formula & space group & method & remark & result \\
\hline
ordered Zr0.5Ti0.5Se2 & C2, no. 5 & r²SCAN+D3(BJ) & - & mean distance between the zirconium site and the 6 closest atoms 2.667 Å \\
Ti2Co8Zn3InGa2 & I4/mmm, no. 139 & PET-OMat-S (machine-learned potential) & - & lowest zone-centre optic mode frequency (negative when imaginary) 111.4 cm-1 \\
HfTi4Se5Te5 & P3m1 & SCAN+rVV10 & doubtful: it includes the strain energy of another functional's geometry & formation enthalpy -1.0 eV atom⁻¹ \\
BaCu2GeS4 & I222, no. 23 & PET-OMAD-S (machine-learned potential) & without LO-TO splitting & highest phonon wavenumber at q = 0 (without LO–TO splitting) 371 cm-1 \\